First-principles data

Calculations on the band of the symmetric Mo-O stretch of O bonded to Mo (one mode per cell) at the reacting site before the step O-H* + O-MoO2Cl* → (O)2MoO2* + HCl (earlier: MoO2Cl2 binds at O-H and loses Cl as HCl) on Si(100)-(2×1) with 0.5 ML OH and 0.5 ML H (one of each on every dimer, OH all on one side of the row) (computational cell 1.2 nm² in area) with DFT-PBEsol (remark: another conformer than in r2SCAN+rVV10) yield a harmonic wavenumber of 999 cm-1.

With DFT-PBEsol, we obtain for the band of the symmetric C-H stretch of CH3 bonded to N (2 modes per cell) at the reacting site after the step O-SiMe3* + Sn(NMe2)4 → O-Sn(NMe2)3* + SiMe3(NMe2) (earlier: SiMe3(NMe2) binds at O-H and loses NMe2 as HNMe2) on hydroxylated α-cristobalite SiO₂(101) (single silanols, 4.9 OH/nm²) (computational cell 1.6 nm² in area) (remark: such values missed their lab check in r2SCAN+rVV10; the product may have lower forms) a harmonic wavenumber (intensity-weighted mean) of 2897 cm-1.

With RPBE at r2SCAN's lattice, we obtain for Sn on C's site next to interstitial C in C [Fd-3m] (charge -2, Cs symmetry, local vibrational mode: the 2nd highest of 6 found about its light atoms) (remark: the defect has a further local mode, which wasn't calculated) a harmonic wavenumber of 1640 cm-1.

Calculations on P-site S neighboring a H interstitial defect in 3C-GaP (charge 0, C3v symmetry, local vibrational mode: the highest of 3 found about its light atoms, mainly a stretch of Ga-H) with RPBE at r2SCAN's lattice yield a harmonic wavenumber (64-site cell, one k-point) of 1580 cm-1.

Calculations on Si on Al's site next to interstitial H in θ-Al2O3 [C2/m] (charge 0, C1 symmetry, local vibrational mode: the 2nd highest of 3) with HSE06 at r2SCAN's lattice yield a harmonic wavenumber of 1737 cm-1.

With rev-vdW-DF2, we obtain for the band of the Mo-Cl stretch of Cl bonded to Mo (mixed with the skeletal bend at Mo bonded to Cl and three O; one mode per cell) at the reacting site after the step O-H* + MoO2Cl2 → O-MoO2Cl* + HCl on GaAs(110) slab with a single H adsorbed on every top-layer As and a single OH on every top-layer Ga (computational cell 1.4 nm² in area) (remark: the product may have lower forms) a harmonic wavenumber of 432 cm-1.

With rev-vdW-DF2, we obtain for the band of the antisymmetric C-H stretch of CH2 bonded to C and Ru (2 modes per cell) at the reacting site after the step Ru(dmbd)(CO)3 → Ru(dmbd)(CO)2* + CO* (dmbd = 2,3-dimethylbutadiene) on bare Al(111) (1.1 nm² cell) (remark: such values missed their lab check in r2SCAN+rVV10; the product may have lower forms) a harmonic wavenumber (intensity-weighted mean) of 3077 cm-1.

Calculations on P on In's site next to P on In's site in zinc-blende InP [F-43m] (charge 0, C1 symmetry, local vibrational mode: the 2nd highest of 15 found about its light atoms) with PBEsol at r2SCAN's lattice (remark: further local modes may be missing) yield a harmonic wavenumber (64-site cell, one k-point) of 377 cm-1.